Computed values

| formula | symmetry | theory | result |
|---|---|---|---|
| Mn4ZnSiC2 | No. 187 | r2SCAN | field gradient Vzz (Zn) -6.21 ×10²¹ V/m²; field gradient's asymmetry (Zn) 0.00; quadrupole coupling size (Zn) 18.3 MHz; highest NQR line (Zn) 5.49 MHz; field gradient Vzz (Si) -6.62 ×10²¹ V/m²; field gradient's asymmetry (Si) 0.00 |
| GdYS3 | No. 62 | r2SCAN | field gradient Vzz (Gd) -9.59 ×10²¹ V/m²; field gradient's asymmetry (Gd) 0.26; quadrupole coupling size (Gd) 295 MHz; highest NQR line (Gd) 149 MHz; field gradient Vzz (Y) -3.58 ×10²¹ V/m²; field gradient's asymmetry (Y) 0.61 |